Computed values

| compound | symmetry | experiment | theory | enthalpy of formation [eV per atom] |
|---|---|---|---|---|
| CaTe (calcium telluride) | P63/mmc, #194 | CaTe (B1, Fm-3m): formation enthalpy -263.6 kJ/mol (298.15 K) | r2SCAN+rVV10 | -1.9 |
| PbFe5(HSO4)7(SO4)5 | P1, #1 | - | r2SCAN+U+rVV10 | -1.5 |
| Al8OsW11O48 (aluminum osmium tungsten oxide) | P1, #1 | - | DFT (r2SCAN) | -2.5 |
| Sr7BeMn16F48 (strontium beryllium manganese fluoride) | P31m, #157 | - | hybrid DFT (HSE06) | -3.2 |